| Formula | Space group | Functional | Bulk modulus [GPa] |
|---|---|---|---|
| LaIn2Al | No. 123 | DFT (PBEsol) | 61 |
| ScCuSnS3 | No. 11 | DFT (PBEsol) | 50 |
| Ga4SiGe3Te4 | No. 8 | rVV10 | 33 |
| CoNi2CuAl4 | No. 47 | DFT (PBEsol) | 167 |